Computed values

| Crystal | Method | Remark | Log10 of the forward rate constant in s⁻¹ (200 °C) | Log10 of the forward rate constant in s⁻¹ (300 °C) | Log10 of the forward rate constant in s⁻¹ (400 °C) | Log10 of the backward rate constant in s⁻¹ (300 °C, per site at unit coverages) |
|---|---|---|---|---|---|---|
| Al(CH3)F(a) → AlF(a) + CH3(a) at the Al-terminated Al3Ti(110) surface | harmonic transition-state theory on r2SCAN+rVV10//rev-vdW-DF2 | the same calculation in rev-vdW-DF2 missed its lab check on barriers | 6.0 | 7.5 | 8.3 | 13.1 |